{"formula": "(100) LaIr2GaGe surface", "sg": "P4/nmm", "case": "film thickness 8.4 Å", "xc": "r2SCAN+D3(BJ)", "calculated bandgap energy [eV]": 0.0}
{"formula": "(100) ScBiO3 surface", "sg": "Pnma", "case": "film thickness 5.8 Å", "xc": "SOGGA", "calculated bandgap energy [eV]": 2.4}
{"formula": "HfSSe", "sg": "C2/c", "case": "freestanding sheet, layer count 2", "xc": "HSE06+D3", "calculated bandgap energy [eV]": 1.6}
{"formula": "CsTlCu2Cl4", "sg": "I222", "case": "(010) surface, 11.9 Å film", "xc": "HISS", "calculated bandgap energy [eV]": 5.0}
{"formula": "(110) ZrPdNiSn surface", "sg": "F-43m", "case": "film thickness 4.5 Å", "xc": "PBEsol", "calculated bandgap energy [eV]": 0.0}
{"formula": "ZrPd6Au2", "sg": "C2/m", "xc": "BLYP", "calculated bandgap energy [eV]": 0.0}
{"formula": "(11-20) Hg2Zn3SeTe4 surface", "sg": "R3m", "case": "film thickness 4.4 Å", "xc": "PBEsol", "calculated bandgap energy [eV]": 1.8}
{"formula": "(100) Y4BiTe3 surface", "sg": "I4/mmm", "case": "film thickness 12.2 Å", "xc": "HSE06", "calculated bandgap energy [eV]": 0.0}